Computed values

At the r²SCAN level, Ti6CuAgN2 in Pmmn shows an E$_{form}$ of -0.89 eV per atom.
According to r²SCAN, YU$_{2}$S$_{2}$ in P-3m1, no. 164 has an E$_{form}$ of -1.35 eV per atom.